Simulation summary

LaCoO3 [Pnma, orthorhombic], (100) surface plane, 8.0 Å thin film by HSE (remark: doubtful: it includes the strain energy of another functional's geometry) → surface energy γ 1.09 J/m^2
LaYN2 [P4/mmm, tetragonal] by PET-OMat-S (machine-learned potential) → ΔH_mix relative to LaN (Fm-3m) and YN (Fm-3m) 81.21 meV/atom
Mo2Ir5Pt [Amm2], W substituting for Mo (site 2 of 2), 1 in 8 by r²SCAN → DOS within ~0.4 eV of EF 0.699 states/eV per atom
hexagonal Bi<sub>2</sub>Si<sub>3</sub>O<sub>9</sub> [P6<sub>3</sub>/m, hexagonal], Ir substituting for Bi, 1 in 4 by optPBE-vdW → substitutional energy 4.58 eV
Co2Cu2Al [R-3m, rhombohedral], (10-11) surface plane, 8.8 Å thin film by HSEsol → net magnetic moment μ 0.67 Bohr magnetons per atom
ZrTe, Se_Te defect in a sheet, 1/18 substitution by r²SCAN → workfunction 3.71 eV
NaAgIn2Te4 [I-42m, tetragonal], Hg_In defect, 1/8 substitution by PET-MAD-S 1.6+D3(BJ) (machine-learned potential) → substitutional energy 1.19 eV
Sr2Ag2Ga [C2/c, monoclinic], (100) surface plane, 15.0 Å thin film by HISS → workfunction 2.35 eV